- CeBiO2Te (space group P21/m, monoclinic): MACE-MPA-0 (machine-learned potential) lowest ω_opt(Γ) (< 0 if imaginary) 50.26 1/cm
- Ba3Ti2O3S4 (space group P63, hexagonal): CHGNet 0.3.0 (machine-learned potential) mean atomic volume 23 Å^3/atom